Computed values

Task: estimate the AM05 result for Y₅AgIn₄ in P4/mmm.
Answer: density of electronic states g(E) within roughly 0.2 eV on either side of the Fermi level 0.742 states/eV per atom

Task: estimate the MACE-MPA-0 (machine-learned potential) result for Ni₂Sn₃ in P3̄m1.
Answer: bulk modulus K 81 GPa

Q: What does EAM (force field) give for TaCu₅ in P6̄2m?
A: The cell volume per atom is 12 A^3/atom.

Q: What does GW (G0W0@r²SCAN) give for ZnIn₃AsTe₄ in P1 (ordered, space group P1, 39% unlike pairs)?
A: The theoretical band-gap energy is 1.4 eV.

Task: estimate the PET-OMat-S (machine-learned potential) result for bcc Fe in Im-3m (-2.4% uniaxial strain along [111]).
Answer: strain energy 5.306 meV atom⁻¹ and uniaxial stress (tension positive) -6.507 GPa

Task: estimate the GGA-PBEsol result for LuNiIn₂ in Cmcm.
Answer: cell volume per atom 19 A^3/atom

Q: What does r²SCAN+D3(BJ) give for PtSn2Nb2S10 in P-3m1 (at 6 GPa)?
A: The density of electronic states g(E) within roughly 0.4 eV on either side of the Fermi level is 0.252 states/eV per atom.

Task: estimate the SOGGA result for Mn₂FePdNi₂ in P3m1.
Answer: cell volume per atom 12 A^3/atom

Task: estimate the r²SCAN result for TiMoPt4 in Pmmm.
Answer: cell volume per atom 15 A^3/atom

Q: What does GGA-PBEsol give for Y₄SiPTeSe in Imma (ordered, space group C2/m, 50% unlike pairs)?
A: The E_form is -1.5 eV atom⁻¹.

Task: estimate the GGA-PBEsol result for MnPtGa₂ in P4/mmm (remark: not the ground state).
Answer: MAE density (easy axis if positive) 2.488 MJ/m³, orbital magnetic moment μL of the most magnetic species 0.024 μB, Poisson's ratio (Voigt–Reuss–Hill average) 0.357, polycrystalline P-wave velocity 4.331 km/s, polycrystalline shear wave velocity 2.041 km/s and elastic Debye temperature θD 285.7 K

Task: estimate the GGA-PBEsol result for W₅Sb₄ in I4/m.
Answer: cell volume per atom 21 A^3/atom